First-principles data

1. Si–O bond-breaking step in the wet etching of SiO$_2$ (modeled by the Si(OH)$_3$-OSi(OH)$_3$ cluster) by aqueous HF with acetic acid, associative reaction path, 1 M etchant as a preformed complex, 3 added explicit waters: B3LYP-D4/C-PCM (remark: this method missed its lab check) G(top) − G(bottom) at 25 °C for the two points that set the ωB97M-V barrier 37.8 kJ/mol
2. aqueous oxidation of the Si-Si bond of SiH-Si across the dimer of a nine-atom cage cut from Si(100) and capped with H (a cluster model of silicon) by H2O2, multistep oxidation in 1 M etchant with 3 extra explicit solvent waters: B3LYP-D4/C-PCM (remark: this method missed its lab check) G(top) − G(bottom) at 25 °C for the two points that set the ωB97M-V barrier 125.5 kJ/mol
3. aqueous cleavage of the Si-N bond of SiF3-NHSiH3 (a cluster model of silicon nitride) by acetic acid, 1 M etchant, 3 more waters treated explicitly, associative channel: B3LYP-D4/C-PCM (remark: this method missed its lab check; ωB97M-V's Si-N barriers are far below those from measured etch rates) G(top) − G(bottom) at 25 °C for the two points that set the ωB97M-V barrier 47.3 kJ/mol
4. HF-induced Ge-H cleavage in GeH(GeH$_3$)F-H (Ge cluster model, aqueous), 1 M etchant, 3 more waters treated explicitly, associative channel: B3LYP-D4/C-PCM (remark: this method missed its lab check; ωB97M-V's barriers for Ge and SiGe are far above those from measured etch rates) G(top) − G(bottom) at 25 °C for the two points that set the ωB97M-V barrier 127.6 kJ/mol
5. OH⁻-mediated Si–Ge bond breaking with N(CH$_3$)$_4$⁺ participation in the SiGe model compound Si(GeH$_3$)(OH)$_2$-GeH$_3$ in water, associative reaction path, 1 M etchant as a preformed complex, 3 added explicit waters: B3LYP-D4/C-PCM (remark: this method missed its lab check; ωB97M-V's barriers for Ge and SiGe are far above those from measured etch rates) G(top) − G(bottom) at 25 °C for the two points that set the ωB97M-V barrier 68.1 kJ/mol
6. breaking of the Ge-O bond in a cluster model of GeO$_2$, GeF$_3$-OGe(OH)$_3$, on reaction with F⁻ in the aqueous phase, 1 M etchant, 3 more waters treated explicitly, associative channel: B3LYP-D4/C-PCM (remark: this method missed its lab check) G(top) − G(bottom) at 25 °C for the two points that set the ωB97M-V barrier 38.6 kJ/mol
7. aqueous cleavage of the Si-O bond of Si(OH)2-O in the ring Si(OH)2O(Si(OH)2O)3 (a cluster model of SiO2) by acid hydrolysis with H3O⁺, 1 M etchant, 3 more waters treated explicitly, associative channel: B3LYP-D4/C-PCM (remark: this method missed its lab check; probably too high, as the hydronium must stay beside the bond) G(top) − G(bottom) at 25 °C for the two points that set the ωB97M-V barrier 75.1 kJ/mol
8. the aqueous cleavage of the Si-O bond of Si(OH)2F-OSiH3 (a cluster model of SiO2) by water (helped by NH3), 3 further explicit waters, etchant at 1 mol/L, associative path: B3LYP-D4/C-PCM (remark: this method missed its lab check) G(top) − G(bottom) at 25 °C for the two points that set the ωB97M-V barrier 46.8 kJ/mol
9. Si-O bond breaking by F⁻ in the water-solvated Si(CH$_3$)$_2$(OH)-OSi(OH)$_3$ cluster model of a low-dielectric-constant organosilicate, direct mechanism with no adduct intermediate, 3 additional explicit waters, etchant concentration 1 mol/L: B3LYP-D4/C-PCM (remark: this method missed its lab check; a lower path may exist) G(top) − G(bottom) at 25 °C for the two points that set the ωB97M-V barrier 122.6 kJ/mol
10. the aqueous cleavage of the In-O bond of InF2(H2O)-OIn(OH)2(H2O) (a cluster model of In2O3) by HF2⁻, 3 further explicit waters, etchant at 1 mol/L, a path on which the metal first binds the new group: B3LYP-D4/C-PCM (remark: this method missed its lab check; the metal has fewer neighbors than in many solids, so may react far more easily than its film; the metal may hold too few waters; ωB97M-V's barriers on metals are below measured ones; forms with a further bridge, which can be much lower, were left out) G(top) − G(bottom) at 25 °C for the two points that set the ωB97M-V barrier 49.5 kJ/mol
11. the aqueous cleavage of the Ga-Sb bond of GaCl2(H2O)-SbH2 (a cluster model of GaSb) by HF, 3 further explicit waters, etchant at 1 mol/L, a path on which the metal first binds the new group: B3LYP-D4/C-PCM (remark: this method missed its lab check; the metal has fewer neighbors than in many solids, so may react far more easily than its film; the metal may hold too few waters; ωB97M-V's barriers on metals are below measured ones) G(top) − G(bottom) at 25 °C for the two points that set the ωB97M-V barrier 70.5 kJ/mol
12. aqueous-phase oxidation by the HO$_2$⁻ anion of the Si–H bond in SiGe modeled as a Si(GeH$_3$)$_2$(OH)–H cluster, multistep oxidation in 1 M etchant with 3 extra explicit solvent waters: B3LYP-D4/C-PCM (remark: this method missed its lab check) G(top) − G(bottom) at 25 °C for the two points that set the ωB97M-V barrier 68.5 kJ/mol
13. Si–Ge bond cleavage in Si(GeH$_3$)$_2$(OH)-GeH$_3$ (a cluster model of SiGe) by HF$_2$⁻ in aqueous solution, 1 M etchant, 3 more waters treated explicitly, associative channel: B3LYP-D4/C-PCM (remark: this method missed its lab check; ωB97M-V's barriers for Ge and SiGe are far above those from measured etch rates) G(top) − G(bottom) at 25 °C for the two points that set the ωB97M-V barrier 69.6 kJ/mol
14. the aqueous cleavage of the Si-N bond of Si(OH)3-NH2 (a cluster model of silicon nitride) by OH⁻, 1 further explicit water, etchant at 1 mol/L, associative path: B3LYP-D4/C-PCM (remark: this method missed its lab check; with so few waters the separated reactants lie too high, so the etchant seems too reactive; ωB97M-V's Si-N barriers are far below those from measured etch rates) G(top) − G(bottom) at 25 °C for the two points that set the ωB97M-V barrier 60.5 kJ/mol
15. aqueous cleavage of the Ge-Ge bond of GeH2(GeH3)-GeH3 (a cluster model of germanium) by HO2⁻ (keeping its O-O bond), direct mechanism with no adduct intermediate, 3 additional explicit waters, etchant concentration 1 mol/L: B3LYP-D4/C-PCM (remark: this method missed its lab check; ωB97M-V's barriers for Ge and SiGe are far above those from measured etch rates) G(top) − G(bottom) at 25 °C for the two points that set the ωB97M-V barrier 106.6 kJ/mol
16. Ge–Si bond scission in aqueous Ge(SiH$_3$)(OH)$_2$-SiH$_3$, a molecular model of SiGe, by H2O with the aid of H$_3$PO$_4$, direct mechanism with no adduct intermediate, 3 additional explicit waters, etchant concentration 1 mol/L: B3LYP-D4/C-PCM (remark: this method missed its lab check; a lower path may exist; ωB97M-V's barriers for Ge and SiGe are far above those from measured etch rates) G(top) − G(bottom) at 25 °C for the two points that set the ωB97M-V barrier 168.8 kJ/mol